Formula & Symmetry & Method & Remark & Mixing energy relative to LiNbO$_3$ and KNbO$_3$ in the R$\bar{3}$ structure [meV per atom] \\
\hline
ordered K$_{0.5}$Li$_{0.5}$NbO$_3$ & R3 & DFT (PBEsol) & doubtful: the cell and its end members may not have kept one structure & 17.16 \\